Simulation summary

Compound & Symmetry & Case & Theory & Calculated band gap [eV] \\
\hline
HfPbSi4N8 & Pm & on the lattice of HfGeSi4N8 & GFN1-xTB (tight binding) & 1.54 \\
CoCrGe$_2$ (cobalt chromium germanide) & P2$_1$ & - & PW91 & 0.00 \\
Na$_2$Li$_2$OS & R3m & - & HSE06@PBE & 3.35 \\
MgCuBi intermetallic & P4/nmm & - & WC & 0.00 \\